Calculated properties

Within r2SCAN meta-GGA, CsKNaSb (P-3m1) (-4.5% uniaxial strain along [11-20]) (remark: without LO-TO splitting) is found to have a top optical phonon of 168 cm-1.
ZrHfFe₂Mn₂Si₄ (C222) was studied in DFT (PBEsol), where its energy of formation equals -0.67 eV/atom.
AgNa₂PO₄ (I4̄2m) was studied in mBJ, where its theoretical smallest direct gap equals 4.798 eV.
Au₂InSb (R3̄m) (+0.8% uniaxial strain along [1-100]) was studied in r2SCAN+SOC, where its density of states within about 0.2 eV of the Fermi level equals 0.432 states/eV per atom, its mean Fermi velocity equals 10.79 10⁵ m/s, its energy relative to the unstrained cell equals 0.081 meV/atom and its uniaxial stress, positive in tension equals 0.203 GPa.
PtPdEuCaGe₆ (Amm2) was studied in HSEsol, where its net moment equals 0.69 μB/atom.
Within DFT (PBEsol), InGa4N5 (R3m) is found to have a hole mass (harmonic mean over directions) of 0.388 m_e, a shear modulus (Hill average) of 88.18 GPa, a Young's modulus (Hill average) of 226.1 GPa, an elastic constant C11 of 312.1 GPa and an elastic constant C12 of 107.7 GPa.
Within B3PW91, B₂Al₄Sb₅As (P3m1) is found to have a theoretical smallest direct gap of 0.913 eV.
Nb2Mn (I4/mcm) was studied in DFT (PBEsol), where its net moment equals 0.16 μB/atom.
Mg5VO6 (C2/m) was studied in HSE06 hybrid DFT, where its volume equals 9.4 Å³/atom.
Within DFT (PBEsol), TiW₂Si₂C₅ (P3m1) (remark: without LO-TO splitting) is found to have a top optical phonon of 793 cm-1.
Within DFT (PBEsol), Mg6SnO8 (Fm-3m) is found to have a Poisson's ratio (Hill average) of 0.211, a longitudinal speed of sound in a polycrystal of 7.838 km/s, a transverse speed of sound in a polycrystal of 4.741 km/s and an elastic Debye temperature of 714.1 K.
Within PET-OMat-S (machine-learned potential), Ga₄AlNPAs₃ (Cm) is found to have an energy of formation of -0.30 eV/atom.